Simulation summary

[DFT-r2SCAN] trigonal lithium magnesium aluminum hydride (LiMgAlH6) (#150): C11 = 99.4 GPa, C12 = 23.0 GPa, C13 = 25.6 GPa, C33 = 82.4 GPa, C44 = 34.4 GPa, C14 = 2.2 GPa
[DFT-r2SCAN] orthorhombic Ag3(NO3)2(N3) (#36): C11 = 71.4 GPa, C12 = 25.6 GPa, C13 = 39.4 GPa, C22 = 33.2 GPa, C23 = 36.5 GPa, C33 = 76.4 GPa
[DFT-r2SCAN] monoclinic Al9Si2O16(BO3) (#8): C11 = 248 GPa, C12 = 120 GPa, C13 = 107 GPa, C22 = 381 GPa, C23 = 138 GPa, C33 = 245 GPa
[r2SCAN+rVV10 and r2SCAN] monoclinic TlErP2Se6 (#4): C46 = 1.1 GPa
[DFT-r2SCAN] orthorhombic calcium bismuth oxide (Ca4Bi6O13) (#38): C44 = 32.8 GPa, C55 = 30.0 GPa, C66 = 14.1 GPa
[DFT-r2SCAN] tetragonal CdP2 (cadmium diphosphide) (#98): C11 = 64.7 GPa, C12 = 45.6 GPa, C13 = 37.8 GPa, C33 = 115 GPa, C44 = 41.4 GPa, C66 = 42.4 GPa
[DFT-r2SCAN] hexagonal Nd3AgSiS7 (#173): C11 = 118 GPa, C12 = 40.7 GPa, C13 = 50.7 GPa, C33 = 125 GPa, C44 = 35.6 GPa
[DFT-r2SCAN] orthorhombic Sr2GeO4 (strontium orthogermanate) (#33): C11 = 165 GPa, C12 = 43.2 GPa, C13 = 48.1 GPa, C22 = 140 GPa, C23 = 61.2 GPa, C33 = 153 GPa
[DFT-r2SCAN] orthorhombic bismuth chromium oxide (Bi6Cr2O15) (#37): C11 = 48.9 GPa, C12 = 31.1 GPa, C13 = 19.5 GPa, C22 = 54.5 GPa, C23 = 17.5 GPa, C33 = 51.0 GPa
[DFT-r2SCAN] rhombohedral ZnSe (zinc(II) selenide) (#160): C11 = 108 GPa, C12 = 49.0 GPa, C13 = 37.4 GPa, C33 = 123 GPa, C44 = 25.6 GPa, C14 = -3.5 GPa
[r2SCAN+U and HSE06] orthorhombic yttrium cobalt oxide (Y3CoO6) (#36): C11 = 249 GPa, C12 = 75.0 GPa, C13 = 91.8 GPa, C22 = 234 GPa, C23 = 85.3 GPa, C33 = 313 GPa
[DFT-r2SCAN] rhombohedral strontium scandium oxide (Sr3Sc4O9) (#146): C15 = -0.2 GPa
[r2SCAN+U and HSE06] monoclinic copper iron vanadium oxide (CuFeV4O12) (#5): C11 = 117 GPa, C12 = 50.5 GPa, C13 = 50.9 GPa, C22 = 93.4 GPa, C23 = 47.4 GPa, C33 = 109 GPa
[DFT-r2SCAN] La3ScO6 (Cmc21): C44 = 37.9 GPa, C55 = 38.7 GPa, C66 = 37.4 GPa
[DFT-r2SCAN] orthorhombic cadmium beryllium selenide (CdBeSe2) (#33): C11 = 98.4 GPa, C12 = 48.4 GPa, C13 = 34.7 GPa, C22 = 107 GPa, C23 = 41.2 GPa, C33 = 122 GPa
[DFT-r2SCAN] monoclinic calcium aluminum oxide (Ca11Al14O32) (#5): C46 = 2.1 GPa
[r2SCAN+rVV10 and r2SCAN] tetragonal magnesium gallium aluminum telluride (MgGaAlTe4) (#82): C11 = 47.0 GPa, C12 = 20.1 GPa, C13 = 27.5 GPa, C33 = 46.1 GPa, C44 = 26.2 GPa, C66 = 21.2 GPa
[DFT-r2SCAN] orthorhombic Ag2HgSiS4 (#31): C44 = 12.8 GPa, C55 = 14.8 GPa, C66 = 13.4 GPa
[r2SCAN+rVV10 and r2SCAN] Ba2BiInSe5 (Cmc21): C11 = 82.8 GPa, C12 = 25.3 GPa, C13 = 35.1 GPa, C22 = 56.5 GPa, C23 = 29.1 GPa, C33 = 55.5 GPa
[r2SCAN+rVV10 and r2SCAN] orthorhombic Mg4Se3S (#31): C44 = 16.3 GPa, C55 = 16.4 GPa, C66 = 16.9 GPa
[DFT-r2SCAN] hexagonal lanthanum gold tin sulfide (La3AuSnS7) (#173): C11 = 108 GPa, C12 = 37.0 GPa, C13 = 47.0 GPa, C33 = 83.7 GPa, C44 = 32.4 GPa
[r2SCAN+rVV10 and r2SCAN] tetragonal Tl2HgGeTe4 (#121): C11 = 38.3 GPa, C12 = 21.5 GPa, C13 = 18.0 GPa, C33 = 58.7 GPa, C44 = 13.2 GPa, C66 = 13.9 GPa
[DFT-r2SCAN] Sr2TaN3 (Cmc21): C11 = 140 GPa, C12 = 84.3 GPa, C13 = 63.8 GPa, C22 = 147 GPa, C23 = 74.3 GPa, C33 = 105 GPa
[DFT-r2SCAN] trigonal Y6ZnGe2S14 (#143): C15 = -1.5 GPa
[r2SCAN+rVV10 and r2SCAN] orthorhombic Mg4Te3S (#25): C44 = 21.0 GPa, C55 = 20.9 GPa, C66 = 9.3 GPa
[r2SCAN+rVV10 and r2SCAN] rhombohedral HfP2S6 (#146): C11 = 70.3 GPa, C12 = 20.4 GPa, C13 = 1.9 GPa, C33 = 28.9 GPa, C44 = 7.6 GPa, C14 = -0.5 GPa
[r2SCAN+rVV10 and r2SCAN] trigonal BaCu2GeSe4 (#152): C11 = 88.1 GPa, C12 = 33.3 GPa, C13 = 36.8 GPa, C33 = 93.7 GPa, C44 = 27.1 GPa, C14 = 0.5 GPa
[r2SCAN+rVV10 and r2SCAN] trigonal ZrSeS (#156): C11 = 130 GPa, C12 = 26.9 GPa, C13 = 9.0 GPa, C33 = 36.9 GPa, C44 = 10.3 GPa, C14 = -3.0 GPa
[r2SCAN+rVV10 and r2SCAN] rhombohedral magnesium cadmium telluride (MgCdTe2) (#160): C11 = 62.5 GPa, C12 = 32.0 GPa, C13 = 27.8 GPa, C33 = 64.7 GPa, C44 = 11.4 GPa, C14 = -5.2 GPa
[r2SCAN+rVV10 and r2SCAN] orthorhombic barium strontium zinc arsenide (BaSrZnAs2) (#36): C44 = 22.7 GPa, C55 = 34.7 GPa, C66 = 39.1 GPa
[DFT-r2SCAN] monoclinic WTe3O12 (#3): C44 = 56.0 GPa, C55 = 18.9 GPa, C66 = 37.6 GPa, C15 = -0.3 GPa, C25 = -6.3 GPa, C35 = -1.3 GPa
[r2SCAN+rVV10 and r2SCAN] orthorhombic AgGaTeSe (#24): C11 = 65.8 GPa, C12 = 46.0 GPa, C13 = 45.1 GPa, C22 = 74.5 GPa, C23 = 48.5 GPa, C33 = 62.6 GPa